crystal; system; method; remark; isotropic hyperfine parameter a for In-115 [MHz]; ¹¹⁵In HFCC (smallest-magnitude principal component) [MHz]; ¹¹⁵In hyperfine interaction along the principal axis of second-strongest coupling [MHz]; strongest principal hyperfine coupling to the indium-115 nucleus [MHz]
am-InGaZnO4; "In atom (neighbours O at 2.08, 2.12, 2.12, 2.16 and 2.39 Å; nearest metal Zn at 3.25 Å; 2.48 Å from the defect) at an O vacancy (charge +1; the missing O was bonded to 1 In, 1 Ga and 1 Zn; nearest metals Ga at 1.9 Å, Zn at 2.3 Å, In at 2.5 Å, Zn at 3.2 Å and In at 3.4 Å)"; r²SCAN; "not checked against measurements; a learned potential made the glass; it may ionize in a larger cell; this method's Ga and In couplings were 30 to 70% too small in two measured radicals; the isotropic part lacks core polarization; this form is never the stable one in HSE06"; 259; 254; 254; 269